Compound; System; Functional; Remark; Ru 3d5/2 binding energy shift relative to the substrate peak [eV]; Initial-state component of the Ru 3d5/2 binding energy shift with respect to the substrate line [eV]; Final-state relaxation term in BE(Ru 3d5/2) − BE(substrate Ru 3d5/2) [eV]
bare RuAl(110); "surface Ru atom (bonded to 6 Al and 4 Ru, and to N and Al of the adsorbate; 0.2 Å above the adsorbate-free surface's top heavy atom; one of 2 alike) beside intact adsorbed Al(NMe2)3, coverage 1.00 per nm²"; r2SCAN ΔSCF on r2SCAN+rVV10 geometries; its lab check passed, but had no case like this; 0.29; 0.35; -0.06